{"compound": "a free-standing (010) film of 4 cation layers cut from antipolar orthorhombic (Pbca) Hf0.5Zr0.5O2", "system": "indexed on a 10.0 × 5.2 × 5.1 Å cell, Hf and Zr in alternate planes, bare", "method": "r²SCAN+rVV10", "remark": "not checked against measurements", "surface stress along the cell's 5.06 Å edge (positive if tensile) [N/m]": -2.29, "surface stress perpendicular to the cell's 5.06 Å edge (positive if tensile) [N/m]": -4.52, "magnitude of the shear surface stress along the cell's 5.06 Å edge [N/m]": 0.00}
{"compound": "a free-standing (101) film of 8 cation layers cut from polar orthorhombic (Pca21) ZrO2", "system": "polar axis c, with 1 H2O taken up on each face and 1 × (H⁺ taken off on the positive face and H⁺ added on the negative face) per 37 Å² cell", "method": "r²SCAN+rVV10", "remark": "not checked against measurements", "surface stress along the cell's 5.06 Å edge (positive if tensile) [N/m]": 0.65, "surface stress perpendicular to the cell's 5.06 Å edge (positive if tensile) [N/m]": 4.61, "magnitude of the shear surface stress along the cell's 5.06 Å edge [N/m]": 0.68}